Calculated properties

1. LaFI2, two-dimensional crystal, 2L, θ = 180°, I atop F: vdW-DF-cx VBM depth below vacuum 6.50 eV
2. ZrSeHI, two-dimensional crystal, 2L, θ = 180°, Se atop H: HSE06+D3 (remark: doubtful) VBM depth below vacuum 3.26 eV
3. InGaSe2, sheet, two layers, turned 180°, Se over a hollow: r2SCAN+D3(BJ) (remark: doubtful) VBM depth below vacuum 5.57 eV
4. BSe, sheet, two layers, turned 180°, Se over a hollow: r2SCAN+D3(BJ) VBM depth below vacuum 5.58 eV